HISS predicts that oxygen vacancy near the a-HfO$_{2}$/a-InGaZn$_{4}$O$_{7}$ interface (2.7 Å from interface 1 on the amorphous InGaZn$_{4}$O$_{7}$ side) (remark: one site in one model; a metastable level in HSE06; the glass itself may hold the carrier; the same calculation in HSE06 missed its lab check) has a (+1/0) charge transition level above the VBM of amorphous InGaZn$_{4}$O$_{7}$ of 2.77 eV.
HISS predicts that oxygen vacancy near the a-Al$_{2}$O$_{3}$/a-InGaZn$_{4}$O$_{7}$ interface (at a depth of 4.1 Å in amorphous Al$_{2}$O$_{3}$ from interface 1, 3-fold coordinated by Al) (remark: one site in one model; one charge is only metastable; the defect moves or rebonds away from this site; not converged with the cell's size; a lower structure may be missing; the same calculation in HSE06 missed its lab check) has a (+2/+1) charge transition level above the VBM of amorphous InGaZn$_{4}$O$_{7}$ of 5.37 eV and a (+2/0) charge transition level above the VBM of amorphous InGaZn$_{4}$O$_{7}$ of 4.45 eV.